DFT results

| crystal | space group | theory | result |
|---|---|---|---|
| PbS3 | P21/m | r²SCAN+rVV10 | mean Bader effective charge Q_B of Pb 0.99 e; mean Bader effective charge Q_B of S -0.33 e |
| PdSe6Cl2 | P21/c | r²SCAN+rVV10 | mean Bader effective charge Q_B of Pd 0.46 e; mean Bader effective charge Q_B of Se 0.09 e; mean Bader effective charge Q_B of Cl -0.52 e |
| DyPd2Ga | Pnma | DFT (r2SCAN) | mean Bader effective charge Q_B of Dy 1.65 e; mean Bader effective charge Q_B of Pd -0.89 e; mean Bader effective charge Q_B of Ga 0.13 e |
| ordered Ba0.5Ca0.5CrO4 | P-3m1 | DFT (r2SCAN) | mean Bader effective charge Q_B of Ba 1.70 e; mean Bader effective charge Q_B of Ca 1.67 e; mean Bader effective charge Q_B of Cr 2.20 e; mean Bader effective charge Q_B of O -0.97 e |
| C15H24N2O4 | P1 | r²SCAN+rVV10 | mean Bader effective charge Q_B of C 0.26 e; mean Bader effective charge Q_B of H 0.15 e; mean Bader effective charge Q_B of O -1.28 e; mean Bader effective charge Q_B of N -1.18 e |
| CaRh3GaSn | P-6m2 | DFT (r2SCAN) | mean Bader effective charge Q_B of Ca 1.46 e; mean Bader effective charge Q_B of Rh -0.75 e; mean Bader effective charge Q_B of Ga 0.36 e; mean Bader effective charge Q_B of Sn 0.43 e |
| PdAs2F8 | C2/m | r²SCAN+rVV10 | mean Bader effective charge Q_B of Pd 1.21 e; mean Bader effective charge Q_B of As 2.10 e; mean Bader effective charge Q_B of F -0.68 e |
| Zr6PtAl2 | P-62m | DFT (r2SCAN) | mean Bader effective charge Q_B of Zr 0.90 e; mean Bader effective charge Q_B of Pt -2.46 e; mean Bader effective charge Q_B of Al -1.46 e |